First-principles data

Task: estimate the r2SCAN on r2SCAN+rVV10 geometries result for a surface O atom (bonded to 3 Zr, and to Hf of the adsorbate; 1.0 Å below the adsorbate-free surface's top heavy atom) beside the adsorbed product of the step O-Hf(NMe2)3* + H2O → O-Hf(NMe2)2(OH)* + HNMe2 (earlier: Hf(NMe2)4 binds at O-H and loses NMe2 as HNMe2) on hydroxylated monoclinic ZrO2(-111), with 4.5 bridging OH per nm² (coverage 0.75 per nm²) (remark: the product may have lower forms).
Answer: O Bader charge (ground state) -1.36 e and Bader charge on O in the core-hole state, including the charge of the hole -0.84 e

Task: estimate the r2SCAN result for a complex of an Y dopant on an Al site and a N dopant on an O site in corundum (Al2O3) (q = +1).
Answer: net Bader charge of one oxygen atom located 2.6 Å from the center of the defect, for the higher-valued of 2 kinds of site there -1.14 e, q_Bader(O) for one atom 2.7 Å from the defect center (lower of 2 distinct values at this distance) -1.67 e, net Bader charge of one oxygen atom located 2.7 Å from the center of the defect, for the higher-valued of 2 kinds of site there -1.60 e, q_Bader(O) for one atom 2.8 Å from the defect center (lower of 2 distinct values at this distance) -1.68 e, net Bader charge of one oxygen atom located 2.8 Å from the center of the defect, for the higher-valued of 2 kinds of site there -1.60 e and Bader partial charge q on one oxygen atom lying 2.9 Å from the defect center -1.67 e

Q: What does r2SCAN on r2SCAN+rVV10 geometries give for a surface O atom (bonded to 2 Ga, and to Ga of the adsorbate; 0.4 Å above the adsorbate-free surface's top heavy atom) beside reacted GaEt3 (split into C4H10Ga (on O) and C2H5 (on Ga)) on bare β-Ga2O3 (010) surface (coverage 0.73 × 10¹⁴ cm⁻²) (remark: the surface is metastable, as it has a lower form; other products may be lower)?
A: The O Bader charge (ground state) is -1.28 e and the Bader charge on O in the core-hole state, including the charge of the hole is -0.78 e.

Q: What does r2SCAN on r2SCAN+rVV10 geometries give for an O atom (in C4H13N2OZr; bonded to H and Zr) of the adsorbed product of the step O-Zr(NMe2)3* + H2O → O-Zr(NMe2)2(OH)* + HNMe2 (earlier: Zr(NMe2)4 binds at O-H and loses NMe2 as HNMe2) on hydroxylated m-HfO2(-111) with terminal and bridging OH coverages of 2.3 and 2.3 nm⁻² (coverage 0.76 × 10¹⁴ cm⁻²) (remark: the product may have lower forms)?
A: The O Bader charge (ground state) is -1.31 e, the Bader charge on O in the core-hole state, including the charge of the hole is -0.94 e and the gain in QTAIM electron population of the adsorbate due to the core hole (exaggerates the charge transfer) is 0.24.